| Compound | Space group | Functional | Enthalpy of formation [eV per atom] | measured |
|---|---|---|---|---|
| tetragonal Pd₂Au₂Al | I4/mmm | r2SCAN | -0.5 | - |
| columbite cadmium metaniobate | - | HSE06 | -2.4 | - |
| SrBi2Ta2O9 | I4/mmm | r2SCAN+rVV10 | -2.6 | - |
| CdAlBiTe | R3m | r2SCANh | -0.3 | - |
| cubic NaIn | Fd3̄m | r2SCAN | -0.3 | - |
| rock-salt BaO | Fm-3m | PBE0 | -2.6 | formation enthalpy = -554 kJ/mol, or -2.87 eV/atom (298 K) |
| rhombohedral Cd₄TeS₃ | R3m | HSE06 | -0.7 | - |
| zinc-blende ZnS | F-43m | r2SCAN | -1.0 | formation enthalpy = -205.98 kJ/mol (sphalerite, 298.15 K) |
| orthorhombic CaBi₂ | Cmcm | r2SCAN+rVV10 | -0.6 | - |
| orthorhombic MgNi₂Sn₂ | Pmmn | r2SCAN | -0.2 | - |
| orthorhombic In₂AlP₃ | Imm2 | HSE06 | -0.5 | - |
| cubic ReAl₁₂ | Im3̄ | r2SCAN | -0.1 | - |